Computed values

r2SCAN with HSE06 band edges predicts that Sb on Si's site in Fe2TiSi [Fm-3m] (in the growth that favours it most) has a defect formation energy E^f for a mid-gap Fermi level of 1.61 eV.

r2SCAN with HSE06 band edges gives a Cl$_\text{O}$ center in Ti$_{7}$Zr$_{5}$O$_{24}$ [#7] (site 2a at 0.28 0.18 0.07, in the growth that favours it most) (remark: further charges may be stable) a defect formation energy E^f for a mid-gap Fermi level of 1.01 eV.

DFT-r2SCAN predicts that SrBiO3 [P21/c] has a calculated spin-orbit-corrected direct band-gap energy of 1.35 eV.

DFT-r2SCAN predicts that Ge and Sn on each other's sites in ordered Sn$_{0.125}$Ge$_{0.875}$ [#215] (charge: 0) has an energy required to interchange two atoms on nearby lattice sites of -0.20 eV.

Experimentally, BeS (F-43m) has a cohesive energy of 200 kcal/mol, or 4.34 eV per atom (four-coordinate structure) and a density of 2.36 g/cm³ (cubic, 298 K). DFT-r2SCAN predicts that zinc-blende BeS [F-43m] has a hull distance of 0.0 meV atom⁻¹, an E$_{coh}$ of 4.60 eV atom⁻¹ and a ρ$_{calc}$ of 2.36 g cm⁻³.

r2SCAN with HSE06 band edges gives Ti on As's site in TiAs2O7 [C2/c] (in the growth that favours it most) a defect formation energy E^f for a mid-gap Fermi level of 1.49 eV.

DFT-r2SCAN gives Zr$_{7}$S$_{12}$(010) surface [#2] (terminated by 2 S, with 2 S and 4 Zr beneath) a surface energy of 0.61 J m-2.

r2SCAN+U predicts that a single Mn ↔ Y site swap in Mn2YBaO5 [P4/nmm, tetragonal] (charge: 0) has an energy required to interchange two atoms on nearby lattice sites of 2.22 eV.